DFT results

Formula & Symmetry & Method & Remark & Result \\
\hline
GaAl₃As₄ & Cc & GGA-PBE & doubtful: it includes the strain energy of another functional's geometry & formation energy -0.46 eV per atom \\
In₂SeS & P6̄m2 & PBE+D3(BJ) & - & stiffness matrix element C13 12.89 GPa; stiffness matrix element C33 37.18 GPa; stiffness matrix element C44 9.02 GPa; Poisson's ratio ν_H in the Hill approximation 0.276 \\